Calculated properties

Calculations on Nb3HfO8 (space group C222, No. 21) (on the lattice of Nb3TiO8) with GGA-PBEsol yield a nearest-neighbor distance averaged over all atoms of 1.978 Å and a mean Hf-site bond distance (CN = 6) of 2.045 Å.

Calculations on TiSSe (space group P3m1, No. 156) (on the lattice of HfSSe) with r²SCAN+D3(BJ) yield a nearest-neighbor distance averaged over all atoms of 2.512 Å and a mean Ti-site bond distance (CN = 6) of 2.538 Å.

With rVV10, we obtain for TiMoS2Se2 (space group P3m1, No. 156) (+4.5% biaxial strain in the (0001) plane, other dimensions held) a nearest-neighbor distance averaged over all atoms of 2.534 Å, a shortest S–neighbor distance in the first coordination shell of 2.461 Å and a maximum first-shell bond length around sulfur of 2.503 Å.

With GGA-PBEsol, we obtain for Cd4SSeTe2 (space group Pm, No. 6) (+3% biaxial strain in the (001) plane, other dimensions held) a nearest-neighbor distance averaged over all atoms of 2.673 Å, a shortest Te–neighbor distance in the first coordination shell of 2.806 Å and a maximum first-shell bond length around tellurium of 2.892 Å.

With GGA-PBE, we obtain for Cu6AuSn (space group P4/mmm, No. 123) (on the lattice of Cu6InSn) a nearest-neighbor distance averaged over all atoms of 2.721 Å and a mean Au-site bond distance (CN = 12) of 2.722 Å.

With GGA-PBE, we obtain for Ni3Cu3Al2 (space group R-3m, No. 166) (on the lattice of Ni3Cu3Sn2) a nearest-neighbor distance averaged over all atoms of 2.591 Å and a mean Al-site bond distance (CN = 14) of 2.789 Å.

Calculations on TaW2MoP4 (space group Cm, No. 8) (+1.6% biaxial strain in the (001) plane, other dimensions held) with GGA-PBEsol yield a nearest-neighbor distance averaged over all atoms of 2.468 Å, a shortest W–neighbor distance in the first coordination shell of 2.448 Å and a maximum first-shell bond length around tungsten of 2.513 Å.

Calculations on Sn3SiC2 (space group P3m1, No. 156) (+2.4% biaxial strain in the (0001) plane, other dimensions held) with r²SCAN+rVV10 yield a nearest-neighbor distance averaged over all atoms of 2.136 Å, a shortest C–neighbor distance in the first coordination shell of 1.488 Å and a maximum first-shell bond length around carbon of 1.488 Å.

Calculations on YSc6N7 (space group C2/m, No. 12) (+2% biaxial strain in the (010) plane, other dimensions held) with GGA-PBEsol yield a nearest-neighbor distance averaged over all atoms of 2.247 Å, a shortest Y–neighbor distance in the first coordination shell of 2.359 Å and a maximum first-shell bond length around yttrium of 2.373 Å.

With GGA-PBEsol, we obtain for Co4HfZrSi4 (space group Cmmm, No. 65) (+5.4% shear strain between [010] and [100]) a nearest-neighbor distance averaged over all atoms of 2.318 Å, a shortest Si–neighbor distance in the first coordination shell of 2.200 Å and a maximum first-shell bond length around silicon of 2.334 Å.

Calculations on Bi2AuAlSe5 (space group P3m1, No. 156) (on the lattice of Y2AuAlSe5) with rev-vdW-DF2 yield a nearest-neighbor distance averaged over all atoms of 2.767 Å and a mean Bi-site bond distance (CN = 6) of 2.973 Å.

With GGA-PBE, we obtain for Sc2YLuO6 (space group Pm) (remark: doubtful) a nearest-neighbor distance averaged over all atoms of 2.100 Å, a cell length a of 6.130 Å and a unit-cell parameter c of 6.571 Å.

Calculations on AlB3N3P (space group Cm) (-1.5% uniaxial strain along [001], other dimensions held) with LDA yield a nearest-neighbor distance averaged over all atoms of 1.635 Å, a shortest N–neighbor distance in the first coordination shell of 1.516 Å and a maximum first-shell bond length around nitrogen of 1.616 Å.

With GGA-PBE, we obtain for LuSbPNF2 (space group Pm, No. 6) (+2.4% biaxial strain in the (010) plane, other dimensions held) a nearest-neighbor distance averaged over all atoms of 2.169 Å, a shortest Lu–neighbor distance in the first coordination shell of 2.021 Å and a maximum first-shell bond length around lutetium of 2.273 Å.

Calculations on dipotassium nickel tetrafluoride (K2NiF4) (space group I4/mmm, No. 139) (+3.38% shear strain between [100] and [001]) with GGA-PBEsol yield a nearest-neighbor distance averaged over all atoms of 2.170 Å, a shortest Ni–neighbor distance in the first coordination shell of 1.988 Å and a maximum first-shell bond length around nickel of 1.992 Å.

Calculations on MnP-type platinum monogermanide (+2.4% shear strain between [001] and [100]) with GGA-PBE yield a nearest-neighbor distance averaged over all atoms of 2.511 Å, a shortest Pt–neighbor distance in the first coordination shell of 2.488 Å and a maximum first-shell bond length around platinum of 3.038 Å.

With r²SCAN, we obtain for caesium cadmium fluoride (CsCdF3) (space group Pm-3m, No. 221) (on the lattice of CsMgF3) a nearest-neighbor distance averaged over all atoms of 2.271 Å and a mean Cd-site bond distance (CN = 6) of 2.097 Å.

With GGA-PBE, we obtain for antifluorite disodium telluride (+2.4% uniaxial strain along [111], other dimensions held) a nearest-neighbor distance averaged over all atoms of 3.192 Å, a shortest Na–neighbor distance in the first coordination shell of 3.192 Å and a maximum first-shell bond length around sodium of 3.240 Å.

Calculations on Ca3PbF8 (space group P4/mmm, No. 123) (+1.8% shear strain between [110] and [001]) with GGA-PBE yield a nearest-neighbor distance averaged over all atoms of 2.407 Å, a shortest F–neighbor distance in the first coordination shell of 2.394 Å and a maximum first-shell bond length around fluorine of 2.819 Å.

Calculations on a free-standing 2D crystal of GeGa2Te4 with GGA-PBEsol yield a nearest-neighbor distance averaged over all atoms of 2.769 Å, an out-of-plane distance between the outermost atoms of 9.990 Å, a cell length a of 4.013 Å and a mean Ga-site bond distance (CN = 6) of 2.854 Å.

With GGA-PBEsol, we obtain for In2GeSiO7 (space group Cm, No. 8) (+1.5% uniaxial strain along [100], other dimensions held) a nearest-neighbor distance averaged over all atoms of 1.768 Å, a shortest O–neighbor distance in the first coordination shell of 1.619 Å and a maximum first-shell bond length around oxygen of 1.762 Å.

With GGA-PBEsol, we obtain for CuNi (space group R-3m, No. 166) (on the lattice of PdNi) a nearest-neighbor distance averaged over all atoms of 2.587 Å and a mean Cu-site bond distance (CN = 12) of 2.620 Å.

Calculations on Ti4Ni4GeSi3 (space group Pm) (+6.75% shear strain between [010] and [001]) with GGA-PBEsol yield a nearest-neighbor distance averaged over all atoms of 2.350 Å, a shortest Ni–neighbor distance in the first coordination shell of 2.235 Å and a maximum first-shell bond length around nickel of 3.004 Å.

With GGA-PBEsol, we obtain for a free-standing 2D crystal of TaMoSe3S a nearest-neighbor distance averaged over all atoms of 2.473 Å, an out-of-plane distance between the outermost atoms of 3.376 Å, a cell length a of 3.325 Å, a unit-cell edge length b of 5.762 Å and a mean Ta-site bond distance (CN = 6) of 2.526 Å.

With GGA-PBEsol, we obtain for ZrAs2 (space group Pnma) (on the lattice of ZrP2) a nearest-neighbor distance averaged over all atoms of 2.599 Å and a d_avg (As site to first-shell neighbours) of 2.664 Å.

With GGA-PBEsol, we obtain for calcium zirconium trioxide (CaZrO3) (space group P4mm, No. 99) (on the lattice of PbZrO3) a nearest-neighbor distance averaged over all atoms of 2.107 Å and a mean Ca-site bond distance (CN = 4) of 2.419 Å.

Calculations on HfTa4W2C7 (space group R3m, No. 160) (+1.5% biaxial strain in the (0001) plane, other dimensions held) with r²SCAN yield a nearest-neighbor distance averaged over all atoms of 2.241 Å, a shortest Hf–neighbor distance in the first coordination shell of 2.302 Å and a maximum first-shell bond length around hafnium of 2.304 Å.

Calculations on Zr6TiTe2 (space group P-62m) (on the lattice of Zr6FeTe2) with GGA-PBEsol yield a nearest-neighbor distance averaged over all atoms of 2.805 Å and a mean Ti-site bond distance (CN = 6) of 2.629 Å.

With GGA-PBE, we obtain for In6PAs3Sb2 (space group P3m1) (+2.4% biaxial strain in the (0001) plane, other dimensions held) a nearest-neighbor distance averaged over all atoms of 2.904 Å.

With GGA-PBEsol, we obtain for B1 cadmium(II) sulfide (+4.5% biaxial strain in the (001) plane, other dimensions held) a nearest-neighbor distance averaged over all atoms of 2.703 Å, a shortest Cd–neighbor distance in the first coordination shell of 2.703 Å and a maximum first-shell bond length around cadmium of 2.824 Å.

Calculations on Cu3TaTe3Se (space group R3m, No. 160) (+2.4% biaxial strain in the (10-10) plane, other dimensions held) with GGA-PBEsol yield a nearest-neighbor distance averaged over all atoms of 2.504 Å, a shortest Cu–neighbor distance in the first coordination shell of 2.438 Å and a maximum first-shell bond length around copper of 2.992 Å.

Calculations on Pd2Se3S (space group P21) (+2% biaxial strain in the (001) plane, other dimensions held) with rev-vdW-DF2 yield a nearest-neighbor distance averaged over all atoms of 2.375 Å, a shortest Pd–neighbor distance in the first coordination shell of 2.407 Å and a maximum first-shell bond length around palladium of 2.524 Å.